DFT results

Q: What does PBE give for Ca4AsBiO [I4mm]?
A: The compression modulus is 47 GPa.